Calculated properties

With hybrid DFT (HSE06), we obtain for the carbon–carbon complex (CN–CN) in h-boron nitride (P63/mmc) (at the measured lattice, charge -1, spin 1/2, about C2v symmetry, nucleus: B with 2 N at 1.45 to 1.46 Å and 1 C at 1.48 Å, 1.48 Å from the atom with the most spin, mean of 2 alike) (remark: in a test radical the isotropic part was over 25% off the all-electron value) an A(¹¹B) principal value (smallest in magnitude) of -7.05 MHz, a principal ¹¹B hyperfine coupling constant with the second-largest absolute value of -10.4 MHz, a largest-magnitude principal value of the ¹¹B hyperfine tensor of -14.4 MHz and a part of the ¹¹B hyperfine constant a_iso due to core-electron spin polarization of -2.03 MHz.